Calculated properties

scheelite-type GdVO₄ by Boltzmann equation in r2SCAN (remark: without scattering by spins) -> κph anisotropy ratio (max/min, 300 K, r2SCAN-BTE) 1.19, lattice thermal conductivity along the least conductive direction at 300 K (BTE, r2SCAN) 5.66 W/m·K, orientation-averaged phonon thermal conductivity at 300 K from r²SCAN Boltzmann transport calculations 6.37 W/m·K [lab value: GdVO4 (I41/amd): thermal conductivity 9.5 W/(m K) (single crystal, along c, undoped, approximate literature average)]